First-principles data

## MgGa2 (P63/mmc)
r²SCAN results
interband ε2 (0.5 eV): 20
interband ε2 (0.75 eV): 19
interband ε2 (1 eV): 22
interband ε2 (1.25 eV): 22
interband ε2 (1.5 eV): 26
interband ε2 (2 eV): 86

## Ba2Cu (C2/m)
r²SCAN results
nearest neighbours (Cu–Cu): 2.52 Å
nearest neighbours (Ba–Cu): 3.28 Å

## Rb6PbCl8 (R-3)
r²SCAN+rVV10 results
mean Bader charge (Rb): 0.86 e
mean Bader charge (Pb): 1.29 e
mean Bader charge (Cl): -0.80 e

## SrLa2C (P-3m1)
r²SCAN results
quadrupole coupling size (La): 25.9 MHz
highest NQR line (La): 5.54 MHz
field gradient Vzz (C): 0.26 ×10²¹ V/m²
field gradient's asymmetry (C): 0.00